Computed values

Calculations on the reaction RuO4 → RuO3* + O* at a full inhibitor layer of CF3COOH (bound by CF3COOH → C2O2F3* + ½ H2; 5.6 per nm²) on bare TiN(100) slab (1.78 nm² cell, gas at 10 Pa) with transition-state theory on r2SCAN+rVV10 (remark: not checked against measurements; from a constrained structure, not a true saddle; other bonds change too; the inhibitors move aside, over an unknown barrier; the top may be a constrained point on the way into the layer; with estimated vibrations) yield a log10 of the reverse rate constant in s⁻¹ (250 °C) of -0.7.
Calculations on the reaction O-H* + Ru(C6H6)(chd) → O-Ru(C6H6)(chd·H)* (Ru(C6H6)(chd) = (benzene)(1,3-cyclohexadiene)ruthenium) on amorphous Al2O3 with 7.2 OH per nm² (1.11 nm² cell, gas at 10 Pa) with transition-state theory on HSE06-D3(BJ)//r2SCAN+rVV10 (remark: r2SCAN+rVV10 missed its lab check on sticking probabilities; a lower path may exist; one patch of a glass that a learned potential made; other bonds change too; the slab has a lower form) yield a log10 of the reverse rate constant in s⁻¹ (250 °C) of 6.1.
Calculations on the reaction Mo(NtBu)2(NMe2)2 → Mo(NtBu)2(NMe2)* + NMe2* (Mo(NtBu)2(NMe2)2 = bis(tert-butylimido)bis(dimethylamido)molybdenum) at a full inhibitor layer of ethanol (bound by EtOH → C2H5O* + ½ H2; 6.7 per nm²), less one molecule per cell, on bare W(110) (1.48 nm² cell, gas at 10 Pa) with transition-state theory on optB88-vdW//r2SCAN+rVV10 (remark: not checked against measurements; a product has no bond to the surface, and might desorb; its electronic state is in doubt; the reference layer relaxed to a lower form; with estimated vibrations) yield a log10 of the reverse rate constant in s⁻¹ (250 °C) of -1.4.
With transition-state theory on optB88-vdW//r2SCAN+rVV10, we obtain for the reaction Hf(NMe2)4 → C8H23HfN4* + H* (by C-H scission; Hf(NMe2)4 = tetrakis(dimethylamido)hafnium) at a full inhibitor layer of hexamethyldisilazane (bound by SiMe3(NHSiMe3) → Si2C6H18N* + ½ H2; 1.9 per nm²), less one molecule per cell, on bare Ru(0001) surface (1.57 nm² cell, gas at 10 Pa) (remark: not checked against measurements; other bonds change too; with estimated vibrations) a log10 of the reverse rate constant in s⁻¹ (250 °C) of 5.0 and a log10 of the reaction probability per collision (250 °C) of 0.0.
With transition-state theory on rev-vdW-DF2//r2SCAN+rVV10, we obtain for the reaction [C5HF6O2]* + RuO4 → [C5HF6O2]O2RuO2* at a full inhibitor layer of hexafluoroacetylacetone (enol) (bound by Hhfac + NH2* → C5HO2F6* + NH3; 1.7 per nm²) on amorphous Si3N4 with 4.3 NH2 and 4.3 NH per nm² (1.16 nm² cell, gas at 10 Pa) (remark: not checked against measurements; its edge-sharing tetrahedra may be unusually reactive; its electronic state is in doubt; one patch of a glass that a learned potential made; the slab has a lower form; with estimated vibrations) a log10 of the reverse rate constant in s⁻¹ (250 °C) of 4.0.
Calculations on the reaction InMe3 → InMe2* + Me* (InMe3 = trimethylindium) at a full inhibitor layer of butanethiol (bound by BuSH → C4H9S* + ½ H2; 5.9 per nm²), less one molecule per cell, on bare Mo(110) (1.54 nm² cell, gas at 10 Pa) with transition-state theory on rev-vdW-DF2//r2SCAN+rVV10 (remark: not checked against measurements; from a constrained structure, not a true saddle; other bonds change too; the inhibitors move aside, over an unknown barrier; the top may be a constrained point on the way into the layer; with estimated vibrations) yield a log10 of the reverse rate constant in s⁻¹ (250 °C) of -3.5.
Calculations on the reaction [C4H10O3P]H* + Hf(MeCp)2Me(OMe) → [C4H10O3P]Hf(MeCp)2(OMe)* + CH4 (Hf(MeCp)2Me(OMe) = methoxo(methyl)bis(methylcyclopentadienyl)hafnium) at a full inhibitor layer of butylphosphonic acid (bound by BuPO3H2 + OH* → PC4H10O3* + H2O; 3.3 per nm²) on amorphous HfO2 with 6.7 OH per nm² (1.19 nm² cell, gas at 10 Pa) with transition-state theory on HSE06-D3(BJ)//r2SCAN+rVV10 (remark: not checked against measurements; one patch of a glass that a learned potential made; other bonds change too; with estimated vibrations) yield a log10 of the reverse rate constant in s⁻¹ (250 °C) of 2.7.